First-principles data

Al2CO5 (No. 2); r²SCAN+rVV10; density: 2.86 g/cm³; energy above competing phases: 32 meV/atom; cohesive energy: 6.27 eV/atom
niobium boride Nb4B (No. 59); r2SCAN; density: 8.27 g/cm³; energy above competing phases: 26 meV/atom; cohesive energy: 6.71 eV/atom; states at Fermi level: 0.91 per eV per atom
bismuth cobalt oxide Bi2CoO5 (No. 26); r²SCAN+U+rVV10; density: 8.76 g/cm³; energy above competing phases: 81 meV/atom
Pd5Ag2Si3 (Cmc21), no spin; r2SCAN; density: 9.11 g/cm³; cohesive energy: 4.41 eV/atom; states at Fermi level: 0.254 per eV per atom
indium ruthenium molybdenum selenide In2RuMoSe6 (No. 14); r²SCAN+rVV10; density: 6.42 g/cm³; energy above competing phases: 68 meV/atom; cohesive energy: 4.00 eV/atom
yttrium nickel oxide Y2NiO5 (No. 12); r²SCAN+U; density: 5.31 g/cm³
iridium vanadium oxide IrV2O6 (No. 162); r²SCAN+U; density: 7.32 g/cm³; states at Fermi level: 0.343 per eV per atom
intermetallic BaSr3Pt3Au2 (No. 63); r2SCAN; density: 9.37 g/cm³; cohesive energy: 4.30 eV/atom; states at Fermi level: 0.338 per eV per atom
intermetallic Sc2CrFe3 (No. 194); r2SCAN; density: 5.69 g/cm³; cohesive energy: 4.29 eV/atom; states at Fermi level: 0.703 per eV per atom
Ru2Be17 (P-6m2); r2SCAN; density: 3.62 g/cm³; energy above competing phases: -3 meV/atom; cohesive energy: 4.27 eV/atom; states at Fermi level: 0.20 per eV per atom [experiment: Ru2Be17 (phase not stated): density = 3.54 g/cm³ (X-ray density)]
bismuth manganese oxide BiMn3O6 (No. 2); r2SCAN; density: 6.71 g/cm³; energy above competing phases: 61 meV/atom; cohesive energy: 4.75 eV/atom
Ni2FeInMo2O8 (Pmma); r²SCAN+U; density: 6.20 g/cm³
intermetallic W3Ni (No. 72); r2SCAN; density: 17.42 g/cm³; energy above competing phases: 44 meV/atom; cohesive energy: 7.12 eV/atom; states at Fermi level: 0.41 per eV per atom
VRh (Pm-3m); r²SCAN+rVV10; density: 9.26 g/cm³; energy above competing phases: 153 meV/atom; cohesive energy: 5.66 eV/atom; states at Fermi level: 1.07 per eV per atom
Mo2CoNiPt3 (Imm2); r2SCAN; density: 15.01 g/cm³; energy above competing phases: 102 meV/atom; cohesive energy: 5.55 eV/atom; states at Fermi level: 0.74 per eV per atom
tantalum gold germanide Ta2Au2Ge (No. 63); r2SCAN; density: 15.96 g/cm³; energy above competing phases: 245 meV/atom; cohesive energy: 5.33 eV/atom; states at Fermi level: 0.54 per eV per atom
iron cobalt aluminum germanide Fe4CoAl4Ge (No. 83); r2SCAN; density: 6.32 g/cm³; cohesive energy: 4.34 eV/atom; states at Fermi level: 0.379 per eV per atom
ScGaHfO5 (P-1); r2SCAN; density: 6.08 g/cm³; energy above competing phases: 31 meV/atom; cohesive energy: 6.68 eV/atom
potassium thallium bromide KTlBr4 (No. 52); r²SCAN+rVV10; density: 4.46 g/cm³; energy above competing phases: -20 meV/atom; cohesive energy: 2.61 eV/atom
MgPdW2O8 (P42/mmc); r2SCAN; density: 3.33 g/cm³; energy above competing phases: 144 meV/atom; cohesive energy: 5.76 eV/atom
Co2FeMnTh2Si4 (No. 115); r2SCAN; density: 8.14 g/cm³; energy above competing phases: 4 meV/atom; cohesive energy: 5.45 eV/atom; states at Fermi level: 0.34 per eV per atom
manganese cobalt aluminum boride Mn2Co2Al4B (No. 123); r2SCAN; density: 5.25 g/cm³; energy above competing phases: 162 meV/atom; cohesive energy: 4.33 eV/atom; states at Fermi level: 0.49 per eV per atom
FeF3 (P63/mmc); r²SCAN+U; density: 2.89 g/cm³; energy above competing phases: 125 meV/atom [experiment: FeF3 (R-3c): density = 3.52 g/cm³ (293 K)]
intermetallic Mn2Co3Ga (No. 194); r2SCAN; density: 7.71 g/cm³; energy above competing phases: 28 meV/atom; cohesive energy: 4.10 eV/atom; states at Fermi level: 0.35 per eV per atom